Computed values

Within DFT-r2SCAN, the (1 0 0) surface plane of orthorhombic GaCuZr [#62] (film 6.5 angstroms in thickness) is found to have a surface formation energy of 2.1 J/m2.
Within DFT-PBEsol, the (110) surface of Mg3HfAu4 [P4/mmm] (11.4 Å film) is found to have a surface formation energy of 1.1 J/m2.
The (11-20) surface plane of rhombohedral CuRh3 [#166] (film 13.3 angstroms in thickness) was studied in PET-OMAD-S (machine-learned potential), where its surface formation energy equals 2.5 J/m2.
Within DFT-HSE06, the (1 0 0) surface plane of tetragonal Ga2MoNb2 [#127] (film 6.7 angstroms in thickness) (remark: doubtful: it includes the strain energy of another functional's geometry) is found to have a surface formation energy of 2.7 J/m2.
The (1 1 0) surface plane of tetragonal Ni4Pd4Rh [#139] (film 11.2 angstroms in thickness) was studied in DFT-PBEsol, where its surface formation energy equals 1.9 J/m2.
The (11-20) surface plane of rhombohedral Ga4BP4Sb [#160] (film 3.8 angstroms in thickness) was studied in DFT-r2SCAN, where its surface formation energy equals 0.4 J/m2.
The (1 0 0) surface plane of orthorhombic NiEu2BaO5 [#71] (film 5.7 angstroms in thickness) was studied in DFT-PBEsol, where its surface formation energy equals 1.2 J/m2.
The (1 1 0) surface plane of cubic PbSe2 [#205] (film 10.1 angstroms in thickness) was studied in DFT-PBEsol, where its surface formation energy equals 0.3 J/m2.